First-principles data

compound & case & theory & remark & minimum segregation energy over all sites, relative to the most stable bulk W site (negative if bound) [eV] \\
\hline
Ni solute at the Σ9 (114)[1-10] STGB in bcc W & with 1.17 solute atoms per square nanometre & RPBE & the same calculation in r2SCAN missed its lab check & -1.44 \\